At the DFT (r2SCAN) level, Y2NiGe3 (P6/mmm) shows a density of states within about 0.4 eV of the Fermi level of 0.353 states/eV per atom.
At the AM05 level, Fe (Fm-3m, no. 225) (spins tetrahedral) shows a density of states within about 0.4 eV of the Fermi level of 1.438 states/eV per atom and a largest spin moment on one atom of 1.122 μB. In the lab, Fe (γ (fcc)) shows an ordered moment of 0.7 μB (for Fe, precipitates in fcc copper, 1.5-4.6 K, neutron diffraction).